Calculated properties

Compound  Symmetry  System  Method  Remark  Result  experiment
BiNbC2  R3m  sheet, 4 layers  r2SCAN+rVV10  -  calculated energy gap 0.00 eV  -
PdLi₂H₄  I4/mmm, no. 139  -  PET-OMat-S (machine-learned potential)  -  C44 8.16 GPa; isotropic Poisson ratio (VRH) 0.278  -
(001)-oriented GeSi₂ surface  C2/c, no. 15  16.2 Å film, hydrogen-capped  HSE06@PBE  -  VBM depth below vacuum 4.73 eV  -
Ta2WMoS8  Pmm2  neutral Ta vacancy (site 1 of 2), 24-atom cell  optB88-vdW  -  electronic density of states near the Fermi level (within about 0.4 eV) 0.486 states/eV per atom  -
(001)-oriented cubic CsO₄Cl surface  F-43m, no. 216  4.0 Å film  revTPSS  -  CBM depth below vacuum 1.07 eV  -
(001)-oriented orthorhombic NiSi surface  Pnma, no. 62  8.3 Å film  revPBE  -  vacuum work function 4.19 eV  NiSi (Pnma): work function = 4.82 eV
GaScAlBN4  Aem2  -  MACE-MPA-0 (machine-learned potential)  -  average volume per atom 10.2 Å3/atom  -
WMoSeTe3  P3m1  Sb substituting for Se, 1 in 4  rev-vdW-DF2  -  cell parameter a 3.501 Å; c-axis lattice parameter 13.67 Å; ⟨dNN⟩ (dopant site, 3-fold coordination) 2.739 Å; relative change in mean atomic volume 0.418 %  -
(100)-oriented B27 TiSi surface  -  13.1 Å film  DFT-LDA  doubtful: it includes the strain energy of another functional's geometry  γ_surf 2.63 J/m2  -
ordered Sn₀.₅Ge₀.₅S₀.₅Te₀.₅  R3m, no. 160  neutral S on the Te site (S_{Te}), 28-atom cell  HSE06@PBE  -  calculated widest DOS gap near the Fermi level EF 0.330 eV; calculated gap between the highest occupied and lowest unoccupied levels 0.330 eV  -
(110)-oriented ordered Sb₂Se₁.₅Te₁.₅ surface  P-1, no. 2  14.0 Å film  r2SCAN+rVV10  -  VBM depth below vacuum 4.99 eV  -
(11-20)-oriented IrRu surface  R-3m, no. 166  5.4 Å film  DFT (PBE)  -  vacuum work function 4.82 eV  -
(010)-oriented α-CaH₂ surface  -  7.1 Å film  DFT (PBEsol)  -  CBM depth below vacuum 1.40 eV  -
(010)-oriented Sr₃P₄ surface  Fdd2, no. 43  4.3 Å film  rSCAN  -  VBM depth below vacuum 3.36 eV  -
K2BrCl  P4/mmm  neutral Cl vacancy, 32-atom cell  PW91  -  total spin magnetic moment of the cell 0.963 μB; largest on-site spin moment 0.010 μB  -
ordered Sc₀.₅In₀.₅N  -  film with its surfaces parallel to the (11-20) planes, about 8 Å thick ({110} on the underlying cubic axes), with P for the outermost N  DFT (PBEsol)  -  avg. NN distance rNN 2.255 Å; thickness d from the bottommost to the topmost atom 7.840 Å; dNN between a substituted site and the rest of the film 2.395 Å  -